Calculated properties

We ran r2SCAN on NbAl3 (I4/mmm) (D022 structure, in shear on (110) along [1-11], other stresses relaxed) (remark: not checked against measurements) and found that its engineering shear strain γ_m corresponding to the stress maximum is 23.3 %.